Simulation summary

We ran HISS on one added water molecule, intact or split into two hydroxyls, in amorphous Ga-Zn oxide (Ga:Zn = 2:1) (mean over sites beside voids) (remark: a learned potential made the glass; not checked against measurements, and a related check on crystals missed) and found that its energy of the dissociated state (two OH groups) relative to the molecular state is -0.28 eV.